## NiPt [Fd-3m]
r2SCAN results
magnetic moment: 0.54 μB/atom
experiment: NiPt (disordered, Fm-3m): saturation moment per atom = 0.25 μB (disordered, vibrating sample magnetometer)

## HfPb5Si4O15 (1 0 0) surface [P1, #1]
r2SCAN results
remark: perhaps lowered by a distortion
E_surf: 0.55 J/m2

## TaTi2SiB2 (0 1 0) surface [Cmcm, #63]
r2SCAN results
E_surf: 2.74 J/m2

## Zr3P (1 3 0) surface [P42/n, #86]
r2SCAN results
E_surf: 1.94 J/m2

## Si5C5H2 [P3m1, #156]
r²SCAN+rVV10 results
energy relative to the most stable decomposition products: 25 meV atom⁻¹

## GaPd4Ni2Si5 [P21, #4], point defect v_Ni^0, Ni-rich
r2SCAN results
formation enthalpy: 1.86 eV

## Sn3Sb2O8F2 [P21/c, #14]
HSE06+D3 results
magnetic moment: 0.00 μB/atom

## Ti3S [Cmcm, #63]
r2SCAN results
bulk elastic modulus: 149 GPa

## TaHfLaSrO7 [Imma, #74]
HSE06 results
calculated bandgap: 5.18 eV

## Sc5N4 [R-3m, #166]
r²SCAN+rVV10 results
shear modulus G: 89 GPa
Young's modulus E: 225 GPa

## Zn2PbO4 [Cmmm, #65]
r2SCAN results
average volume per atom: 12.5 Å³/atom

## Ti3FeO7 [P-1, #2]
r2SCAN results
magnetic moment: 0.00 μB/atom

## Sc5GeTa18S36 [P321, #150]
r²SCAN+rVV10 results
average volume per atom: 18.6 Å³/atom

## IrPt7O15F (2-1-16) surface [R3, #146]
r2SCAN results
E_surf: 1.52 J/m2

## Mn4ScN5 [R-3m]
r2SCAN results
largest site-resolved magnetic moment: 3.40 Bohr magnetons
magnetic polarization J: 0.00 T
absolute value of the spin polarization at EF: 0.00 %
ferromagnetic stabilization energy relative to the lowest competing magnetic order: -90 meV per magnetic atom

## Gd2Pt [Pnma]
r2SCAN results
formation energy from the elements: -0.92 eV atom⁻¹